Simulation summary

Li2Mg (No. 63) by r2SCAN+D3(BJ) => DOS within ~0.2 eV of EF 0.446 states/eV per atom
(001)-oriented WGe2 surface (No. 139), 8.2 Å thin film by r2SCAN+rVV10 => DOS within ~0.2 eV of EF 0.564 states/eV per atom
CoNi2Si6 (Immm), (001) surface, 11.3 Å film by RPBE => DOS within ~0.2 eV of EF 0.219 states/eV per atom
WGeSi, (110) film, about 9 Å thick, with Sn for the outermost Ge by GGA-PBE => DOS within ~0.2 eV of EF 0.709 states/eV per atom
rock-salt ZrN (Fm-3m) by DFT-LDA => DOS within ~0.2 eV of EF 0.332 states/eV per atom, average vF 10.23 10⁵ m/s
(111)-oriented TaRu3 surface (No. 221), 4.5 Å thin film by r2SCAN meta-GGA => DOS within ~0.2 eV of EF 1.095 states/eV per atom
(110)-oriented W3Mo4 surface (No. 12), 8.6 Å thin film by r2SCAN meta-GGA => DOS within ~0.2 eV of EF 0.797 states/eV per atom
(100)-oriented collapsed tetragonal CaFe2As2 surface (No. 139), 3.9 Å thin film by DFT-LDA (remark: doubtful) => DOS within ~0.2 eV of EF 1.110 states/eV per atom
(010)-oriented HfTi3N4 surface (No. 12), 7.6 Å thin film by r2SCAN meta-GGA => DOS within ~0.2 eV of EF 0.509 states/eV per atom
(11-20)-oriented CoCu surface (No. 187), 8.6 Å thin film by DFT-LDA => DOS within ~0.2 eV of EF 1.111 states/eV per atom, spin polarization P close to the Fermi level -66.89 %, maximum atom-resolved spin moment 1.714 μB
NiCoO2 (R-3m) by GGA-PBE (remark: doubtful) => DOS within ~0.2 eV of EF 0.344 states/eV per atom
CsRb, (010) film, ca. 13 Å thick, in the ordered crystal's own setting, outermost Cs sites occupied by Ba by GGA-PBEsol => DOS within ~0.2 eV of EF 1.582 states/eV per atom